Calculated properties

| Crystal | Space group | Case | Method | Remark | Result | experimental value |
|---|---|---|---|---|---|---|
| WZ indium(III) phosphide | - | Sb_P center, 1 out of 18 | AM05 | doubtful: it includes the strain energy of another functional's geometry | substitution energy E_sub 0.58 eV | - |
| Ta2CN | No. 36 | neutral V_Ta center, supercell size: 32 atoms | r2SCAN meta-GGA | - | mean outward relaxation of the nearest neighbours around the defect 0.157 Å; maximum atomic displacement in the host lattice 0.211 Å | - |
| AlAu4Y5 | No. 123 | (110)-oriented surface, 10.1 Å thick | HSE06 hybrid DFT | - | workfunction 3.39 eV | - |
| MoNbS2Se2 | No. 2 | neutral V_Nb center, 24-atom host supercell, chemical potentials taken from the elemental phases | r2SCAN meta-GGA | doubtful: it includes the strain energy of another functional's geometry | E_f 5.57 eV | - |
| PtTaTe5 | No. 63 | - | rev-vdW-DF2 | - | theoretical E_g 0.00 eV | - |
| NbTaC | No. 156 | (11-20)-oriented surface, 7.8 Å thick | MS-B86bl | - | density of electronic states g(E) within roughly 0.2 eV on either side of the Fermi level 0.578 states/eV per atom | - |
| Zn5S4Te | No. 82 | (100)-oriented surface, 17.4 Å thick | MACE-MPA-0 (machine-learned potential) | - | specific surface energy 0.75 J m-2 | - |
| AlIn5 | No. 69 | Ga_Al center, 1 out of 4 | r2SCAN meta-GGA | - | average distance from the dopant site to its 10 nearest neighbors 3.049 Å; ΔV_atom/V_atom 0.191 % | - |
| Pb5Se4Te | Immm | (100) surface, 8.7 Å film | DFT-LDA | - | E_vac − E_CBM 3.98 eV | - |
| Al3W | No. 25 | neutral V_Al center (site 3 of 3), Al-rich limit, 32-atom supercell | r2SCAN+SOC | - | E_f 2.12 eV | - |
| wurtzite zinc(II) selenide | - | Pt_Zn center, 1 out of 18 | RS-DDH | doubtful | theoretical widest band gap in the vicinity of the Fermi level 1.151 eV | undoped ZnSe (wurtzite, P63mc): band gap 2.8 eV |
| PdPt2Te6 | - | (11-20) film, approximately 10 Å in thickness, {10-10}-oriented in the parent hexagonal frame, sulfur in place of the outermost tellurium | r2SCAN meta-GGA | - | theoretical E_g 0.00 eV | - |
| Nb3Ta5C4 | No. 8 | neutral V_Ta center (site 2 of 5), 36-atom host supercell, chemical potentials taken from the elemental phases | r2SCAN meta-GGA | - | E_f 5.28 eV | - |
| Ag2Mg6Ba | No. 123 | - | r2SCAN+SOC | doubtful: it includes the strain energy of another functional's geometry | ΔE_f -0.12 eV/atom | - |
| Ta4CN | No. 12 | (010)-oriented surface, 7.7 Å thick | r2SCAN meta-GGA | - | workfunction 3.65 eV | - |
| VW4Si10 | Fmmm | (010) surface, 7.8 Å film | HSE06 hybrid DFT | - | workfunction 4.55 eV | - |
| Mo2Ag6O7F3Cl | No. 156 | neutral V_F center, supercell size: 38 atoms | HSE06 hybrid DFT | - | theoretical widest band gap in the vicinity of the Fermi level 2.556 eV; theoretical energy gap between occupied and unoccupied states 0.000 eV | - |
| Au2Pd7Ta3 | No. 139 | neutral V_Ta center (next to 12 Pd), 24-atom host supercell, chemical potentials taken from the elemental phases | HSE06 hybrid DFT | doubtful: it includes the strain energy of another functional's geometry | E_f 3.55 eV | - |
| Pb6S2Se3Te | No. 164 | - | optB88-vdW | - | theoretical widest band gap in the vicinity of the Fermi level 0.645 eV; theoretical energy gap between occupied and unoccupied states 0.645 eV | - |
| SnPb3Se4 | No. 65 | Bi_Pb center (site 2 of 2), Bi doping level: 16.7% | r2SCAN meta-GGA | - | theoretical energy gap between occupied and unoccupied states 0.000 eV | - |
| AlCu4Ca2Ge3 | No. 21 | Co_Cu center (site 2 of 3), 1 out of 12 | HSE06 hybrid DFT | - | density of electronic states g(E) within roughly 0.4 eV on either side of the Fermi level 0.330 states/eV per atom; near-E_F spin polarization -0.01 %; total spin magnetic moment of the cell 1.964 μ_B; max. atomic spin moment m_s 1.970 μ_B | - |
| AlZr2Si2 | No. 71 | (100)-oriented surface, 5.8 Å thick | r2SCAN meta-GGA | - | theoretical E_g 0.00 eV | - |
| Zr4CuC2N | R-3m | - | r2SCAN meta-GGA | - | a-axis lattice constant 3.318 Å; cell length c 35.75 Å; mass per unit volume 6.820 g/cm3; average nearest-neighbour interatomic distance 2.373 Å; shortest interatomic distance d_min 2.299 Å | - |
| Cd7HgS4Se4 | P1 | - | r2SCAN meta-GGA | - | a-axis lattice constant 4.257 Å; lattice constant b 8.136 Å; cell length c 13.21 Å | - |